hydrogenated amorphous silicon carbonitride (SiCN:H) with 39% H (modelled as Si36N22C28H54), reaction Si-H + HBr → Si-Br + H2 of one molecule with one Si-H bond, at one 1.5 Å bond picked as typical, with the attacked Si bonded to 1 H, 1 N and 2 C, and the leaving H to 1 Si
functional: transition-state theory on r²SCAN+rVV10
remark: not checked against measurements; the glass is a bond-switching model; no tunnelling or back reaction
log10 of the prefactor in s⁻¹ (including the zero-point term, 25 °C): 13.5
log10 of the rate constant in s⁻¹ (once the molecule is beside the bond, 400 °C): 4.4
log10 of the rate per bond in s⁻¹ (in equilibrium with the gas at 1 bar, 400 °C): 1.0
log10 of the prefactor in s⁻¹ (including the zero-point term, 400 °C): 13.5
log10 of the rate constant in s⁻¹ (once the molecule is beside the bond, 900 °C): 8.3
log10 of the rate per bond in s⁻¹ (in equilibrium with the gas at 1 bar, 900 °C): 3.7

organosilicate glass (SiCOH) with two methyl groups to three Si (modelled as Si27C18O45H54), reaction Si-CH3 + HF → Si-F + CH4 of one molecule with one Si-CH3 bond, at one 1.83 Å bond picked as typical, with the attacked Si bonded to 3 O and 1 C, and the leaving C to 3 H and 1 Si at angles of 110°, 110° and 113° to the bond
functional: transition-state theory on r²SCAN+rVV10
remark: not checked against measurements; the glass is a bond-switching model; no tunnelling or back reaction
log10 of the prefactor in s⁻¹ (including the zero-point term, 25 °C): 13.6
log10 of the rate constant in s⁻¹ (once the molecule is beside the bond, 400 °C): -1.1
log10 of the rate per bond in s⁻¹ (in equilibrium with the gas at 1 bar, 400 °C): -4.4
log10 of the prefactor in s⁻¹ (including the zero-point term, 400 °C): 12.7
log10 of the rate constant in s⁻¹ (once the molecule is beside the bond, 900 °C): 4.5
log10 of the rate per bond in s⁻¹ (in equilibrium with the gas at 1 bar, 900 °C): 0.0